Calculated properties

Task: estimate the HSE06 result for ordered BeZn$_{0.5}$Cd$_{0.5}$Te$_2$ (Pc, no. 7).
Answer: formation energy per atom -0.53 eV per atom

Task: estimate the r2SCAN result for PbNbP$_2$O$_8$ (C2/m, no. 12).
Answer: density 4.893 g/cm³, average nearest-neighbor distance 1.659 Å, length of lattice vector a 8.288 Å, cell length b 5.272 Å, cell length c 7.628 Å and β (conventional cell) 93.70 degrees